DFT results

We ran r2SCAN+rVV10 on a surface Cu atom (bonded to H and 9 Cu, and to B of the adsorbate; 0.1 Å above the adsorbate-free surface's top heavy atom; one of 3 alike) beside intact adsorbed BH3 on bare Cu(111) slab (coverage 1.14 per nm²) and found that its Cu-H bond distance is 1.86 Å, its smallest bonded Cu–Cu distance is 2.50 Å, its longest Cu–Cu bond length is 2.59 Å and its bond length between surface Cu and adsorbate B is 2.11 Å.